## N diffusion along the Σ5 (310)[001] symmetric tilt grain boundary in bcc Ta
DFT (PBEsol) results
remark: the same calculation in r2SCAN missed its lab check
segregation energy referenced to the solute's lowest-energy site in bulk Ta (negative values favor segregation): -0.53 eV